Calculated properties

compound & space group & case & functional & remark & result \\
\hline
ordered Mg0.75Cd0.25Te & P-43m, #215 & Rh-for-Cd substitution, ordered phase of the alloy & r2SCAN+rVV10 & the spin is unsure & local moment on the Rh atom (charge 0, in its PAW sphere) 1.77 μB; local moment on the Rh atom (charge -1, in its PAW sphere) 1.40 μB \\
ordered In0.25Al0.75As & P-43m, #215 & Rh-for-In substitution, ordered phase of the alloy & r2SCAN meta-GGA & the spin is unsure & local moment on the Rh atom (charge -2, in its PAW sphere) 1.09 μB \\